With PBEsol, we obtain for a (111) film of Ag (t ≈ 9 Å, outermost Ag atoms replaced with Fe) an average nearest-neighbor distance ⟨d_NN⟩ of 2.710 Å, a thickness between the outermost atoms of 6.643 Å and a nearest-neighbour distance from a substitution site to the rest of the slab of 2.710 Å.
With PBE, we obtain for the (10-10) surface of NiMoP2 (space group P63/mmc) (5.8 Å film) an average nearest-neighbor distance ⟨d_NN⟩ of 2.300 Å, a slab thickness d between the centres of the outermost atoms of 4.669 Å and a minimum distance between any two atoms of 2.203 Å.
Calculations on the (110) facet of zinc-blende GaP (space group F-43m) (d_slab = 17.5 Å) with r²SCAN yield an average nearest-neighbor distance ⟨d_NN⟩ of 2.345 Å, a slab thickness d between the centres of the outermost atoms of 15.81 Å and a minimum distance between any two atoms of 2.316 Å.
Calculations on the (11-20) facet of CoSe (space group P63/mmc) (d_slab = 5.3 Å) with PBEsol yield an average nearest-neighbor distance ⟨d_NN⟩ of 2.284 Å, a slab thickness d between the centres of the outermost atoms of 3.671 Å and a minimum distance between any two atoms of 2.240 Å.
With PBE, we obtain for a (100) film of ordered Mg0.5Zn0.5 (film thickness ca. 8 Å, Miller–Bravais indices {11-20} in the hexagonal parent, Al substitution at the outermost Mg positions) an average nearest-neighbor distance ⟨d_NN⟩ of 2.676 Å, a thickness between the outermost atoms of 5.871 Å and a nearest-neighbour distance from a substitution site to the rest of the slab of 2.621 Å.
With PBE+D3(BJ), we obtain for a sheet of 4H-SnS2 (space group P63mc) (2 layers) an average nearest-neighbor distance ⟨d_NN⟩ of 2.583 Å, a thickness between the outermost atoms of 8.827 Å and a mean interlayer d-spacing of 5.861 Å.
Calculations on the (001) facet of FeSb2 (space group Pnnm) (d_slab = 7.8 Å) with PBEsol (remark: doubtful) yield an average nearest-neighbor distance ⟨d_NN⟩ of 2.463 Å, a slab thickness d between the centres of the outermost atoms of 6.176 Å and a minimum distance between any two atoms of 2.431 Å.
Calculations on the (10-10) facet of TiNbC2 (space group R-3m) (d_slab = 3.6 Å) with PBEsol yield an average nearest-neighbor distance ⟨d_NN⟩ of 2.045 Å, a slab thickness d between the centres of the outermost atoms of 2.277 Å and a minimum distance between any two atoms of 2.030 Å.